First-principles data

ZrNbCN(110) slab (P4/mmm), d_slab = 6.9 Å
functional: PBE
mean distance to the nearest neighbour: 2.203 Å
distance between the film's outermost nuclei: 4.745 Å
shortest distance between two atoms: 2.064 Å

delta-AuSn(10-10) slab (P63/mmc), d_slab = 11.5 Å
functional: PBE
mean distance to the nearest neighbour: 2.840 Å
distance between the film's outermost nuclei: 9.719 Å
shortest distance between two atoms: 2.816 Å

Sn2Ge2H, sheet, with Br for the outermost H
functional: LDA
mean distance to the nearest neighbour: 2.492 Å
height between the outermost atoms: 16.11 Å
distance from a replaced site to the nearest atom of the rest of the film: 2.462 Å

D022-TiGa3(100) slab (I4/mmm), d_slab = 5.7 Å
functional: PBE
mean distance to the nearest neighbour: 2.709 Å
distance between the film's outermost nuclei: 3.957 Å
shortest distance between two atoms: 2.658 Å

GeSi2C2Sn(11-20) slab (P3m1), d_slab = 3.5 Å
functional: PBEsol
mean distance to the nearest neighbour: 1.922 Å
distance between the film's outermost nuclei: 3.138 Å
shortest distance between two atoms: 1.769 Å

NbRu2Ti (Fm-3m), (110) surface, 8.7 Å film
functional: PBEsol
mean distance to the nearest neighbour: 2.596 Å
distance between the film's outermost nuclei: 6.701 Å
shortest distance between two atoms: 2.498 Å

HfWO4(010) slab (Cmmm), d_slab = 13.9 Å
functional: PBEsol
mean distance to the nearest neighbour: 1.996 Å
distance between the film's outermost nuclei: 13.12 Å
shortest distance between two atoms: 1.905 Å

TaW, (010) film, about 9 Å thick ({110} on the underlying cubic axes), with Ti for the outermost Ta
functional: PBE
mean distance to the nearest neighbour: 2.706 Å
height between the outermost atoms: 6.833 Å
distance from a replaced site to the nearest atom of the rest of the film: 2.769 Å

arsenopyrite (iron arsenide sulfide), (100) surface plane, d_slab = 10.4 Å
functional: LDA
remark: doubtful
mean distance to the nearest neighbour: 2.181 Å
distance between the film's outermost nuclei: 8.658 Å
shortest distance between two atoms: 2.089 Å

CsI3 (caesium triiodide) (Pnma), (001) surface plane, d_slab = 15.1 Å
functional: r2SCAN
mean distance to the nearest neighbour: 3.153 Å
distance between the film's outermost nuclei: 15.19 Å
shortest distance between two atoms: 2.827 Å

ZrTa2C3 (Immm), (001) surface, 19.3 Å film
functional: PBE
mean distance to the nearest neighbour: 2.232 Å
distance between the film's outermost nuclei: 17.78 Å
shortest distance between two atoms: 2.116 Å

TiTaSi4(010) slab (Amm2), d_slab = 3.5 Å
functional: PBEsol
mean distance to the nearest neighbour: 2.471 Å
distance between the film's outermost nuclei: 3.276 Å
shortest distance between two atoms: 2.369 Å

YInN2(11-20) slab (R-3m), d_slab = 3.4 Å
functional: PBE
mean distance to the nearest neighbour: 2.150 Å
distance between the film's outermost nuclei: 1.595 Å
shortest distance between two atoms: 2.138 Å

TaN (P-62m), (10-10) surface, 16.6 Å film
functional: PBE
mean distance to the nearest neighbour: 2.093 Å
distance between the film's outermost nuclei: 14.73 Å
shortest distance between two atoms: 2.050 Å

L12 Pd3Fe (Pm-3m), (111) surface, 8.8 Å film
functional: PBEsol
mean distance to the nearest neighbour: 2.611 Å
distance between the film's outermost nuclei: 6.655 Å
shortest distance between two atoms: 2.601 Å

HfSnO4(100) slab (C2/m), d_slab = 15.8 Å
functional: r2SCAN
mean distance to the nearest neighbour: 2.046 Å
distance between the film's outermost nuclei: 13.94 Å
shortest distance between two atoms: 2.029 Å

Mn2Fe3(001) slab (Immm), d_slab = 18.8 Å
functional: PBE
remark: doubtful
mean distance to the nearest neighbour: 2.433 Å
distance between the film's outermost nuclei: 17.30 Å
shortest distance between two atoms: 2.353 Å

In2GaAlN4(010) slab (Cm), d_slab = 5.0 Å
functional: PBE
mean distance to the nearest neighbour: 1.942 Å
distance between the film's outermost nuclei: 3.582 Å
shortest distance between two atoms: 1.823 Å

cubic palladium diselenide(010) slab, d_slab = 6.3 Å
functional: PBE
mean distance to the nearest neighbour: 2.488 Å
distance between the film's outermost nuclei: 4.822 Å
shortest distance between two atoms: 2.456 Å

Si3C(11-20) slab (R3m), d_slab = 13.2 Å
functional: PBEsol
mean distance to the nearest neighbour: 1.996 Å
distance between the film's outermost nuclei: 13.15 Å
shortest distance between two atoms: 1.813 Å

MgO (magnesium monoxide), (0001) film, ≈11 Å thick, Mg → Zn substitution at the outermost Mg sites
functional: PBE
mean distance to the nearest neighbour: 2.034 Å
height between the outermost atoms: 8.591 Å
distance from a replaced site to the nearest atom of the rest of the film: 2.034 Å

HgZnSSe (R3m), (11-20) surface, 4.1 Å film
functional: PBE
mean distance to the nearest neighbour: 2.374 Å
distance between the film's outermost nuclei: 2.489 Å
shortest distance between two atoms: 2.292 Å

RuAl (ruthenium monoaluminide), (110) film, ≈8 Å thick, Al → Ta substitution at the outermost Al sites
functional: PBE
mean distance to the nearest neighbour: 2.601 Å
height between the outermost atoms: 6.538 Å
distance from a replaced site to the nearest atom of the rest of the film: 2.601 Å

Ni6Ge2P(10-10) slab (P-62m), d_slab = 15.9 Å
functional: PBEsol
mean distance to the nearest neighbour: 2.269 Å
distance between the film's outermost nuclei: 14.33 Å
shortest distance between two atoms: 2.170 Å